Computed values

Q: What does GGA-PBE give for Fe3Co (Cmmm, no. 65) (uniaxially strained by +1.5% along [010])?
A: The longest Fe bond length in the first coordination shell is 2.483 angstrom and the average transverse strain is -0.374 %.

Task: estimate the DFT-LDA result for K4ZnP2 (C2221, no. 20) (+4.5% equibiaxial strain in (001)).
Answer: electron band mass 0.24 m₀